We ran PBE+D3(BJ) on a neutral Se antisite on the W site (SeW) (next to 3 S and 3 Se) in W2S3Se (P3m1) (calculated in a cell of 24 atoms) and found that its calculated largest spacing between adjacent energy levels near the Fermi level is 0.456 eV and its calculated gap between the highest occupied and lowest unoccupied levels is 0.000 eV.
We ran PBE+D3(BJ) on Na6AsPS8 (P-4) (remark: doubtful: it includes the strain energy of another functional's geometry) and found that its E_mix (ref. Na3PS4 and Na3AsS4, both P-421c) is 0.902 meV atom⁻¹.
When Zn6S2Se3Te (Pm) is calculated with r2SCAN, the reciprocal of the direction-averaged inverse hole effective mass is 0.324 m₀.
When a neutral Ga-site vacancy (VGa) (site 3 of 5) in Ga5Al3As8 (P3m1) (calculated in a cell of 48 atoms) is calculated with PBE (remark: doubtful: the moment doesn't fit the electron count, so bands are partly filled on this k-mesh), the net spin magnetisation per cell is 0.556 μB and the largest local spin magnetic moment μ_spin is 0.055 μB.
When Au5CuSn6 (C2/m) is calculated with PBEsol, the heat of formation is -0.19 eV/atom.
We ran HSE06@PBE on molybdic oxide-II (P2_1/m) and found that its calculated largest spacing between adjacent energy levels near the Fermi level is 3.351 eV and its calculated gap between the highest occupied and lowest unoccupied levels is 3.351 eV. In experiments on MoO3 (α), the band gap is 3.0 eV (approximate, reported values vary from 2.7 to 3.2 eV).
We ran PW91 on a (0001)-oriented surface of β-trisilicon tetranitride (P6_3/m) (d_slab = 5.9 Å) (remark: doubtful: it includes the strain energy of another functional's geometry) and found that its surface energy σ is 2.62 J/m^2. Measurements on Si3N4 (phase not stated) find a mean surface energy of 1.8 J/m² (clean powder surface).
We ran SevenNet-l3i5+D3(BJ) (machine-learned potential) on BiSbO2Br2 (Imma) and found that its heat of formation is -1.28 eV/atom.
When an Al atom occupying a Ge lattice site (AlGe) (site 7 of 9) in Ge3C (Cm) (Al doping level: 5.56%) is calculated with RPBE, the calculated gap between the highest occupied and lowest unoccupied levels is 0.000 eV.
We ran PBE on a (11-20)-oriented surface of SrIn2As2 (P6_3/mmc) (d_slab = 4.3 Å) and found that its ⟨d_NN⟩ is 2.702 Å, its geometric slab thickness excluding atomic radii is 2.312 Å and its smallest interatomic separation is 2.615 Å.
When a neutral native N interstitial (N_i) in Hf2ZrCN2 (P3m1) (calculated in a cell of 24 atoms) is calculated with r2SCAN, the average DOS within approximately ±0.4 eV of the Fermi level is 0.217 states/eV per atom.
When the (010) surface of In3GaN4 (Cm) (6.9 Å film) is calculated with HSEsol, the calculated energy band gap is 1.58 eV.